the reaction Ta(N(CH3)2)5(g) + 2/3 Si3H8(g) → TaSi2(s) + 5 CH3NCH2(g) + 31/6 H2(g) was studied in rev-vdW-DF2 (remark: this method missed its lab check, putting depositions too far uphill), where its reaction energy from total electronic energies equals 5.12 eV, its free energy of reaction, ΔGr, at 200 °C and a partial pressure of 1 bar for each gas equals -1.49 eV, its free energy of reaction, ΔGr, at 300 °C and a partial pressure of 1 bar for each gas equals -2.66 eV and its free energy of reaction, ΔGr, at 400 °C and a partial pressure of 1 bar for each gas equals -3.84 eV.

Within optB88-vdW//rev-vdW-DF2, the reaction Nb(CH3)3Cl2(g) + 3 SiH3N(CH3)2(g) → NbSi2(s) + 3 CH3NCH2(g) + SiCl2(g) + 9/2 H2(g) + 3 CH4(g) (remark: this method missed its lab check, putting depositions too far uphill) is found to have a reaction energy from total electronic energies of 1.54 eV, a free energy of reaction, ΔGr, at 200 °C and a partial pressure of 1 bar for each gas of -3.20 eV, a free energy of reaction, ΔGr, at 300 °C and a partial pressure of 1 bar for each gas of -4.08 eV and a free energy of reaction, ΔGr, at 400 °C and a partial pressure of 1 bar for each gas of -4.96 eV.

the reaction Rh(acac)(CO)2(g) + 6 H2O(g) → Rh(s) + 3 CO2(g) + 4 CO(g) + 19/2 H2(g) (acac: acetylacetonate) was studied in r2SCAN+rVV10//rev-vdW-DF2 (remark: this method missed its lab check, putting depositions too far uphill), where its reaction energy from total electronic energies equals 8.28 eV, its free energy of reaction, ΔGr, at 200 °C and a partial pressure of 1 bar for each gas equals 0.72 eV, its free energy of reaction, ΔGr, at 300 °C and a partial pressure of 1 bar for each gas equals -0.44 eV and its free energy of reaction, ΔGr, at 400 °C and a partial pressure of 1 bar for each gas equals -1.62 eV.

the reaction 2 Al(CH3)3(g) + MoO2F2(g) → Mo(s) + 2 AlF(g) + 2 CO(g) + 3 H2(g) + 4 CH3(g) was studied in rev-vdW-DF2 (remark: this method missed its lab check, putting depositions too far uphill), where its reaction energy from total electronic energies equals 11.86 eV, its free energy of reaction, ΔGr, at 200 °C and a partial pressure of 1 bar for each gas equals 5.94 eV, its free energy of reaction, ΔGr, at 300 °C and a partial pressure of 1 bar for each gas equals 4.91 eV and its free energy of reaction, ΔGr, at 400 °C and a partial pressure of 1 bar for each gas equals 3.88 eV.

Within rev-vdW-DF2, the reaction Ni(CH2CHCH2)Cp(g) + 2 SiH3CH3(g) → NiSi2(s) + 5 C2H2(g) + 6 H2(g) (remark: this method missed its lab check, putting depositions too far uphill) is found to have a reaction energy from total electronic energies of 10.79 eV, a free energy of reaction, ΔGr, at 200 °C and a partial pressure of 1 bar for each gas of 4.65 eV, a free energy of reaction, ΔGr, at 300 °C and a partial pressure of 1 bar for each gas of 3.59 eV and a free energy of reaction, ΔGr, at 400 °C and a partial pressure of 1 bar for each gas of 2.51 eV.

the reaction TiBr4(g) + 2 SiHCl3(g) + 2 H2(g) → TiSi(s) + SiCl4(g) + 4 HBr(g) + 2 HCl(g) was studied in optB88-vdW//rev-vdW-DF2 (remark: this method missed its lab check, putting depositions too far uphill), where its reaction energy from total electronic energies equals 5.30 eV, its free energy of reaction, ΔGr, at 200 °C and a partial pressure of 1 bar for each gas equals 4.03 eV, its free energy of reaction, ΔGr, at 300 °C and a partial pressure of 1 bar for each gas equals 3.78 eV and its free energy of reaction, ΔGr, at 400 °C and a partial pressure of 1 bar for each gas equals 3.54 eV.

the reaction TaI5(g) + 7/3 [AlCl3]2(g) + 7 H2(g) → Al3Ta(s) + 5/3 AlI3(g) + 14 HCl(g) was studied in rev-vdW-DF2 (remark: this method missed its lab check, putting depositions too far uphill), where its reaction energy from total electronic energies equals 14.54 eV, its free energy of reaction, ΔGr, at 200 °C and a partial pressure of 1 bar for each gas equals 10.60 eV, its free energy of reaction, ΔGr, at 300 °C and a partial pressure of 1 bar for each gas equals 9.80 eV and its free energy of reaction, ΔGr, at 400 °C and a partial pressure of 1 bar for each gas equals 9.01 eV.

Within r2SCAN+rVV10//rev-vdW-DF2, the reaction 5 Al(C2H5)3(g) + TiCl4(g) → TiAl(s) + 4 Al(C2H5)2Cl(g) + 7/2 C2H4(g) + 7/2 C2H6(g) (remark: this method missed its lab check, putting depositions too far uphill) is found to have a reaction energy from total electronic energies of -0.26 eV, a free energy of reaction, ΔGr, at 200 °C and a partial pressure of 1 bar for each gas of -3.48 eV, a free energy of reaction, ΔGr, at 300 °C and a partial pressure of 1 bar for each gas of -4.12 eV and a free energy of reaction, ΔGr, at 400 °C and a partial pressure of 1 bar for each gas of -4.74 eV.

Within optB88-vdW//rev-vdW-DF2, the reaction 12 TiAl(s) + AlH(CH3)2(g) → 13/2 TiAl2(s) + 7/2 TiH2(s) + 2 TiC(s) (remark: this method missed its lab check, putting depositions too far uphill) is found to have a reaction energy from total electronic energies of -7.54 eV, a free energy of reaction, ΔGr, at 200 °C and a partial pressure of 1 bar for each gas of -6.17 eV, a free energy of reaction, ΔGr, at 300 °C and a partial pressure of 1 bar for each gas of -5.82 eV and a free energy of reaction, ΔGr, at 400 °C and a partial pressure of 1 bar for each gas of -5.48 eV.

the reaction Pt(CH3)3Cp(g) + SiH3N(CH3)2(g) → PtSi(s) + CpH(g) + CH3NCH2(g) + 3/2 C2H4(g) + 3 H2(g) was studied in rev-vdW-DF2 (remark: this method missed its lab check, putting depositions too far uphill), where its reaction energy from total electronic energies equals 0.17 eV, its free energy of reaction, ΔGr, at 200 °C and a partial pressure of 1 bar for each gas equals -3.00 eV, its free energy of reaction, ΔGr, at 300 °C and a partial pressure of 1 bar for each gas equals -3.56 eV and its free energy of reaction, ΔGr, at 400 °C and a partial pressure of 1 bar for each gas equals -4.11 eV.

the reaction 3 RhCp(CO)2(g) + 4/3 Si3H8(g) → Rh3Si4(s) + 3 CpH(g) + 6 CO(g) + 23/6 H2(g) was studied in r2SCAN+rVV10//rev-vdW-DF2 (remark: this method missed its lab check, putting depositions too far uphill), where its reaction energy from total electronic energies equals -1.75 eV, its free energy of reaction, ΔGr, at 200 °C and a partial pressure of 1 bar for each gas equals -6.94 eV, its free energy of reaction, ΔGr, at 300 °C and a partial pressure of 1 bar for each gas equals -7.95 eV and its free energy of reaction, ΔGr, at 400 °C and a partial pressure of 1 bar for each gas equals -8.94 eV.

Within r2SCAN+rVV10//rev-vdW-DF2, the reaction Rh(s) + Al(CH3)3(g) → RhAl(s) + 3/4 C(s) + 9/4 CH4(g) (remark: this method missed its lab check, putting depositions too far uphill) is found to have a reaction energy from total electronic energies of -3.62 eV, a free energy of reaction, ΔGr, at 200 °C and a partial pressure of 1 bar for each gas of -3.93 eV, a free energy of reaction, ΔGr, at 300 °C and a partial pressure of 1 bar for each gas of -4.00 eV and a free energy of reaction, ΔGr, at 400 °C and a partial pressure of 1 bar for each gas of -4.06 eV.

the reaction Ru(tmm)(CO)3(g) + 2 N2H4(g) → Ru(s) + 2 C2H4(g) + 3 CO(g) + 3 H2(g) + 2 N2(g) (tmm: trimethylenemethane) was studied in rev-vdW-DF2 (remark: this method missed its lab check, putting depositions too far uphill), where its reaction energy from total electronic energies equals 2.27 eV, its free energy of reaction, ΔGr, at 200 °C and a partial pressure of 1 bar for each gas equals -3.45 eV, its free energy of reaction, ΔGr, at 300 °C and a partial pressure of 1 bar for each gas equals -4.42 eV and its free energy of reaction, ΔGr, at 400 °C and a partial pressure of 1 bar for each gas equals -5.40 eV.

the reaction 6 AlH3(N(CH3)3)(g) + 1/2 [ScCl3]2(g) → Al3Sc(s) + 3 AlCl(g) + 6 N(CH3)3(g) + 9 H2(g) was studied in rev-vdW-DF2 (remark: this method missed its lab check, putting depositions too far uphill), where its reaction energy from total electronic energies equals 4.68 eV, its free energy of reaction, ΔGr, at 200 °C and a partial pressure of 1 bar for each gas equals -2.60 eV, its free energy of reaction, ΔGr, at 300 °C and a partial pressure of 1 bar for each gas equals -4.01 eV and its free energy of reaction, ΔGr, at 400 °C and a partial pressure of 1 bar for each gas equals -5.42 eV.

Within rev-vdW-DF2, the reaction Ti(CH3CH(CH3)O)4(g) + 3/2 [AlI3]2(g) + 5/2 H2(g) → Al3Ti(s) + 4 CH3C(CH3)O(g) + 9 HI(g) (remark: this method missed its lab check, putting depositions too far uphill) is found to have a reaction energy from total electronic energies of 15.27 eV, a free energy of reaction, ΔGr, at 200 °C and a partial pressure of 1 bar for each gas of 8.40 eV, a free energy of reaction, ΔGr, at 300 °C and a partial pressure of 1 bar for each gas of 7.18 eV and a free energy of reaction, ΔGr, at 400 °C and a partial pressure of 1 bar for each gas of 5.97 eV.

Within RPBE//rev-vdW-DF2, the reaction Co(CH2CHCH2)(CO)3(g) + 2 SiH3N(CH3)2(g) → CoSi2(s) + 2 CH3NCH2(g) + 3/2 C2H2(g) + 3 CO(g) + 5 H2(g) (remark: this method missed its lab check, putting depositions too far uphill) is found to have a reaction energy from total electronic energies of 6.46 eV, a free energy of reaction, ΔGr, at 200 °C and a partial pressure of 1 bar for each gas of 0.21 eV, a free energy of reaction, ΔGr, at 300 °C and a partial pressure of 1 bar for each gas of -0.90 eV and a free energy of reaction, ΔGr, at 400 °C and a partial pressure of 1 bar for each gas of -2.01 eV.

Within r2SCAN+rVV10//rev-vdW-DF2, the reaction 31/2 [NiCl2]2(g) + 7 H2(g) + 12 SiH4(g) → Ni31Si12(s) + 62 HCl(g) (remark: this method missed its lab check, putting depositions too far uphill) is found to have a reaction energy from total electronic energies of -38.48 eV, a free energy of reaction, ΔGr, at 200 °C and a partial pressure of 1 bar for each gas of -50.48 eV, a free energy of reaction, ΔGr, at 300 °C and a partial pressure of 1 bar for each gas of -52.89 eV and a free energy of reaction, ΔGr, at 400 °C and a partial pressure of 1 bar for each gas of -55.34 eV.

the reaction IrCp(CO)2(g) → Ir(s) + 19/4 C(s) + CO2(g) + 5/4 CH4(g) was studied in rev-vdW-DF2 (remark: this method missed its lab check, putting depositions too far uphill), where its reaction energy from total electronic energies equals -3.67 eV, its free energy of reaction, ΔGr, at 200 °C and a partial pressure of 1 bar for each gas equals -4.13 eV, its free energy of reaction, ΔGr, at 300 °C and a partial pressure of 1 bar for each gas equals -4.22 eV and its free energy of reaction, ΔGr, at 400 °C and a partial pressure of 1 bar for each gas equals -4.30 eV.

the reaction CoCp(CO)2(g) + 1/2 H2(g) → Co(s) + CpH(g) + 2 CO(g) was studied in rev-vdW-DF2 (remark: this method missed its lab check, putting depositions too far uphill), where its reaction energy from total electronic energies equals 1.75 eV, its free energy of reaction, ΔGr, at 200 °C and a partial pressure of 1 bar for each gas equals 0.60 eV, its free energy of reaction, ΔGr, at 300 °C and a partial pressure of 1 bar for each gas equals 0.37 eV and its free energy of reaction, ΔGr, at 400 °C and a partial pressure of 1 bar for each gas equals 0.14 eV.

Within RPBE//rev-vdW-DF2, the reaction of IrF6 gas with 3 SiH(CH3)3 gas to form solid iridium, 3 SiF(CH3)3(g) and 3 HF(g) (remark: this method missed its lab check, putting depositions too far uphill) is found to have a reaction energy from total electronic energies of -9.69 eV, a free energy of reaction, ΔGr, at 200 °C and a partial pressure of 1 bar for each gas of -10.89 eV, a free energy of reaction, ΔGr, at 300 °C and a partial pressure of 1 bar for each gas of -11.17 eV and a free energy of reaction, ΔGr, at 400 °C and a partial pressure of 1 bar for each gas of -11.45 eV.

Within optB88-vdW//rev-vdW-DF2, the reaction Al(CH3CH(CH2)CH3)3(g) + CoH(PF3)4(g) → CoAl(s) + 3 CH3C(CH2)CH3(g) + 4 PF3(g) + 2 H2(g) (remark: this method missed its lab check, putting depositions too far uphill) is found to have a reaction energy from total electronic energies of 3.04 eV, a free energy of reaction, ΔGr, at 200 °C and a partial pressure of 1 bar for each gas of -2.70 eV, a free energy of reaction, ΔGr, at 300 °C and a partial pressure of 1 bar for each gas of -3.75 eV and a free energy of reaction, ΔGr, at 400 °C and a partial pressure of 1 bar for each gas of -4.79 eV.

the reaction 7/3 AlH3(N(CH3)3)(g) + 1/4 [CuCl]4(g) → CuAl2(s) + 1/3 AlCl3(g) + 7/3 N(CH3)3(g) + 7/2 H2(g) was studied in RPBE//rev-vdW-DF2 (remark: this method missed its lab check, putting depositions too far uphill), where its reaction energy from total electronic energies equals -1.84 eV, its free energy of reaction, ΔGr, at 200 °C and a partial pressure of 1 bar for each gas equals -3.95 eV, its free energy of reaction, ΔGr, at 300 °C and a partial pressure of 1 bar for each gas equals -4.36 eV and its free energy of reaction, ΔGr, at 400 °C and a partial pressure of 1 bar for each gas equals -4.77 eV.

Within rev-vdW-DF2, the net deposition reaction TiCl4 (g) + 2 Si2H6 (g) -> TiSi2 (s) + 2 SiCl2 (g) + 6 H2 (g) (remark: this method missed its lab check, putting depositions too far uphill) is found to have a reaction energy from total electronic energies of 2.10 eV, a free energy of reaction, ΔGr, at 200 °C and a partial pressure of 1 bar for each gas of -0.89 eV, a free energy of reaction, ΔGr, at 300 °C and a partial pressure of 1 bar for each gas of -1.45 eV and a free energy of reaction, ΔGr, at 400 °C and a partial pressure of 1 bar for each gas of -2.01 eV.

the reaction 3 Ir(s) + SiH4(g) → Ir3Si(s) + 2 H2(g) was studied in rev-vdW-DF2 (remark: not checked against measurements), where its reaction energy from total electronic energies equals -1.64 eV, its free energy of reaction, ΔGr, at 200 °C and a partial pressure of 1 bar for each gas equals -2.15 eV, its free energy of reaction, ΔGr, at 300 °C and a partial pressure of 1 bar for each gas equals -2.25 eV and its free energy of reaction, ΔGr, at 400 °C and a partial pressure of 1 bar for each gas equals -2.35 eV.

Within rev-vdW-DF2, W(C6H6)2(g) + 2 SiH3N(CH3)2(g) → WSi2(s) + 2 CH3NCH2(g) + 6 C2H2(g) + 4 H2(g) (remark: this method missed its lab check, putting depositions too far uphill) is found to have a reaction energy from total electronic energies of 13.40 eV, a free energy of reaction, ΔGr, at 200 °C and a partial pressure of 1 bar for each gas of 5.92 eV, a free energy of reaction, ΔGr, at 300 °C and a partial pressure of 1 bar for each gas of 4.57 eV and a free energy of reaction, ΔGr, at 400 °C and a partial pressure of 1 bar for each gas of 3.21 eV.

the reaction 37/2 Mo(s) + Mo(C6H6)(CO)3(g) → 9 Mo2C(s) + 3/2 MoO2(s) + 3 H2(g) was studied in rev-vdW-DF2 (remark: this method missed its lab check, putting depositions too far uphill), where its reaction energy from total electronic energies equals -10.18 eV, its free energy of reaction, ΔGr, at 200 °C and a partial pressure of 1 bar for each gas equals -11.51 eV, its free energy of reaction, ΔGr, at 300 °C and a partial pressure of 1 bar for each gas equals -11.59 eV and its free energy of reaction, ΔGr, at 400 °C and a partial pressure of 1 bar for each gas equals -11.70 eV.

the reaction 3 IrCp(CO)2(g) + 5/2 Si2H6(g) → Ir3Si5(s) + 3 CpH(g) + 6 CO(g) + 6 H2(g) was studied in RPBE//rev-vdW-DF2 (remark: this method missed its lab check, putting depositions too far uphill), where its reaction energy from total electronic energies equals -1.41 eV, its free energy of reaction, ΔGr, at 200 °C and a partial pressure of 1 bar for each gas equals -7.17 eV, its free energy of reaction, ΔGr, at 300 °C and a partial pressure of 1 bar for each gas equals -8.28 eV and its free energy of reaction, ΔGr, at 400 °C and a partial pressure of 1 bar for each gas equals -9.39 eV.